formula & system & method & remark & result \\
\hline
amorphous In-Zn oxide (In:Zn = 1:5) & O atom (neighbours Zn at 1.99 Å (which has 4 O), Zn at 2.00 Å (4 O), In at 2.09 Å (4 O), In at 2.23 Å (5 O); 2.73 Å from the defect) at interstitial H (charge -1; as H on metal; nearest metals In at 1.8 Å, Zn at 2.7 Å, In at 2.8 Å, Zn at 2.9 Å and Zn at 2.9 Å) & LAK on r²SCAN geometries & such values missed their lab check; a learned potential made the glass; usually not the lowest form at this charge; includes a lasting rearrangement of the glass & oxygen-17 quadrupolar coupling C_Q 2.96 MHz; asymmetry parameter η of the electric field gradient tensor 0.42 \\
amorphous mixed oxide of indium, gallium and zinc in the atomic proportions 2:1:2 & O atom (bonded to 2 In and 1 Ga; 3.22 Å from the defect) at an O vacancy (charge 0; the missing O was bonded to 1 In, 1 Ga and 1 Zn; nearest metals Ga at 1.6 Å, In at 1.6 Å, Zn at 2.0 Å, In at 3.3 Å and Zn at 3.4 Å) & HSE06 on r²SCAN geometries & such values missed their lab check; a learned potential made the glass & oxygen-17 quadrupolar coupling C_Q 5.03 MHz \\